## Sr2Cu2CoO2Se2(100) slab [No. 139], 7.8 Å slab
PBEsol results
DOS near E_F (about ±0.2 eV): 0.429 states/eV per atom
spin polarisation near the Fermi level: -70.86 %
max. atomic spin moment m_s: 2.098 μB

## Mg4Pt2PdAu [R-3m], neutral Mg vacancy (14-fold site), 32-atom cell
rev-vdW-DF2 results
DOS near E_F (about ±0.4 eV): 0.356 states/eV per atom

## Pt3Ag(11-20) slab [No. 166], 5.5 Å slab
EAM (force field) results
surface energy: 2.10 J/m²

## PbSn2Te3(100) slab [No. 71], 9.0 Å slab
N12 results
electron affinity (EA): 3.55 eV

## La2Pt2Au [No. 127]
r2SCAN+SOC results
DOS near E_F (about ±0.4 eV): 0.542 states/eV per atom

## CaYO4 [Cm]
SOGGA results
remark: doubtful: it includes the strain energy of another functional's geometry
formation energy: -2.42 eV/atom

## SrCa2Te3(010) slab [No. 71], 16.1 Å slab
r2SCAN+D3(BJ)-ATM results
VBM depth below vacuum: 4.78 eV

## SrPtIn [P-62m], (10-10) surface, 13.1 Å film
PBEsol results
surface energy: 0.86 J/m²

## MnSe [Amm2], As substituting for Se (5-fold site), 1 in 12
PBEsol results
remark: doubtful
total magnetization of the cell: 0.258 μB
max. atomic spin moment m_s: 3.565 μB

## YScMn2CSi2 [No. 8], vanadium incorporated on the Mn sublattice (site 1 of 2), sublattice concentration 1/8
r2SCAN results
unit-cell edge length a: 10.47 Å
cell parameter along the b axis: 3.734 Å
lattice parameter c: 6.792 Å
average distance from the dopant site to its nearest neighbor: 1.882 Å
relative change in volume per atom: 1.248 %

## BaInP(110) slab [No. 129], 9.6 Å slab
PET-OMAD-S (machine-learned potential) results
surface energy: 0.27 J/m²

## Pb3O4 [No. 55]
r2SCAN results
unit-cell edge length a: 6.908 Å
cell parameter along the b axis: 9.963 Å
lattice parameter c: 3.455 Å
crystal density: 9.574 g/cc
⟨d_NN⟩: 2.234 Å
average bond length from Pb to its 6 closest atoms: 2.474 Å
experiment: Pb3O4 (P42/mbc): density 9.1 g/cm³ (298 K)

## PtAg, thin film exposing the (10-11) face, ~9 Å slab cut parallel to {20-21} of the hexagonal parent structure, with Cu occupying the outermost Ag sites
HSE06 results
WF: 4.65 eV

## Ta2MnFe(110) slab [No. 123], 8.6 Å slab
r2SCAN results
net magnetization: 0.55 μ_B/atom

## GaAl3AsP2Bi [Cm]
HSE06 results
average bond length from P to its 4 closest atoms: 2.420 Å
average bond length from As to its 4 closest atoms: 2.482 Å

## SnZrO3 [No. 148], two-dimensional crystal, 2 monolayers
r2SCAN results
remark: doubtful
CBM effective mass: 3.37 m_e

## InAl2Ga3Se5S [Cm]
r2SCAN-L results
remark: doubtful: it includes the strain energy of another functional's geometry
mixing energy relative to InGa5Se5S and InAl5Se5S in the Cm structure: -9.224 meV per atom

## Ca2Cu3Ge [P63/mmc]
r2SCAN results
DOS near E_F (about ±0.4 eV): 0.392 states/eV per atom

## Ga5Al2Sb7 [No. 1], Pb incorporated on the Ga sublattice (site 1 of 3), sublattice concentration 1/10
LDA results
remark: doubtful: it includes the strain energy of another functional's geometry
substitution energy E_sub: 1.13 eV

## AgNCO [No. 148], S incorporated on the O sublattice, sublattice concentration 1/6
LDA results
substitution energy E_sub: 0.87 eV

## Ni3Sn2Sb [No. 63]
PBEsol results
remark: without LO-TO splitting
highest phonon wavenumber at q = 0 (without LO–TO splitting): 277 cm^-1

## BaScAuTe3 [No. 63], As incorporated on the Te sublattice (3-fold site), sublattice concentration 1/18
r2SCAN results
unit-cell edge length a: 4.346 Å
cell parameter along the b axis: 15.01 Å
lattice parameter c: 11.21 Å
⟨d_NN⟩ (dopant site, 3-fold coordination): 2.641 Å
relative change in volume per atom: -0.914 %

## CaPd2Sn [Pna21], (100) surface, 7.5 Å film
PBEsol results
WF: 3.39 eV

## Sr2PbS3 [No. 15]
r2SCAN results
onset of the high-absorption region (α ≥ 10/μm): 3.133 eV
R(589 nm): 21.75 %
refractive index at 589 nm: 2.748
extinction coefficient at 589 nm: 0.000
refractive index at 193 nm: 1.703
extinction coefficient at 193 nm: 1.402

## Al2V2O7(001) slab [No. 15], 14.5 Å slab
r2SCAN+D3(BJ)-ATM results
net magnetization: 0.18 μ_B/atom

## ordered Cs0.5Rb0.5LiCdTe2 [No. 21]
PBEsol results
K_0: 20 GPa

## CaTi2O4 [No. 63]
HSE06 results
DOS near E_F (about ±0.4 eV): 0.252 states/eV per atom

## Co2GaGe2 [P-3m1]
rMS-RPBEl results
calculated band gap: 0.00 eV

## K2SrCr2O8 [No. 166], neutral missing K atom, 26-atom simulation cell
PBEsol results
remark: doubtful
total magnetization of the cell: 0.261 μB
max. atomic spin moment m_s: 0.170 μB

## ordered Sn0.375Ge0.625Se0.25Te0.75 [No. 8], neutral missing Sn atom (site 3 of 3), supercell size: 48 atoms, reference: pure elements
r2SCAN+SOC results
remark: doubtful: it includes the strain energy of another functional's geometry
ΔE_f: 0.59 eV

## LaTiNO2 [P1], As substituting for O (site 6 of 8), 6.25% As
HISS results
remark: doubtful
calculated largest energy gap near the Fermi level: 1.523 eV

## RuCo2Ni3Al6 [P2/m], In substituting for Al (site 2 of 3), 16.7% In
HISS results
DOS near E_F (about ±0.4 eV): 0.227 states/eV per atom
spin polarisation near the Fermi level: 3.97 %
total magnetization of the cell: 2.701 μB
max. atomic spin moment m_s: 1.545 μB